Computed values

Within DFT (LDA), GaIn₂P₂Sb (I4mm, tetragonal) is found to have a DOS within ~0.2 eV of EF of 0.506 states/eV per atom.
Within DFT (LDA), rhombohedral bismuth (remark: doubtful) is found to have a DOS within ~0.2 eV of EF of 0.062 states/eV per atom.
Hf2ZrSe3Te3 (P3m1) (+1% biaxial strain in the (0001) plane) was studied in PBE+D3(BJ), where its DOS within ~0.2 eV of EF equals 0.207 states/eV per atom, its total energy per atom referenced to zero strain equals 1.720 meV atom⁻¹ and its average in-plane stress (tensile positive) equals 1.034 GPa.
InGaBi2 (P-4m2) was studied in DFT (LDA) (remark: doubtful), where its DOS within ~0.2 eV of EF equals 0.087 states/eV per atom.
TaScLi₂Te₄ (P2/m, monoclinic) was studied in DFT-PBEsol, where its DOS within ~0.2 eV of EF equals 0.497 states/eV per atom.
A sheet of TaMoS4 (on the lattice of TaMoSe4) was studied in DFT-PBE, where its DOS within ~0.2 eV of EF equals 0.397 states/eV per atom.
RuSr₂GeO₆ (I4/m, tetragonal) was studied in DFT-PBEsol, where its DOS within ~0.2 eV of EF equals 0.424 states/eV per atom, its degree of spin polarisation around EF equals -91.01 % and its largest atomic spin magnetic moment equals 1.315 Bohr magnetons.
AgNbZrLi (Pmm2, orthorhombic) was studied in optB88-vdW, where its DOS within ~0.2 eV of EF equals 0.942 states/eV per atom.
Within DFT-PBE, ordered ReS₁.₅Se₀.₅ (P3m1, trigonal) (on the lattice of W2S3Se) is found to have a DOS within ~0.2 eV of EF of 0.806 states/eV per atom, a degree of spin polarisation around EF of 7.77 % and a largest atomic spin magnetic moment of 0.151 Bohr magnetons.
Ga₄Ni₃Pt (R3, rhombohedral) was studied in DFT (r2SCAN), where its DOS within ~0.2 eV of EF equals 0.307 states/eV per atom.
CuNiO2 (P4/mmm) was studied in DFT-PBE (remark: doubtful), where its DOS within ~0.2 eV of EF equals 0.857 states/eV per atom and its Fermi-surface average of vF equals 4.089 10⁵ m/s.
Within DFT-PBEsol, ordered NiGe₀.₂₅Si₀.₇₅ (Pm, monoclinic) (+2.25% shear strain between [100] and [001]) is found to have a DOS within ~0.2 eV of EF of 0.301 states/eV per atom.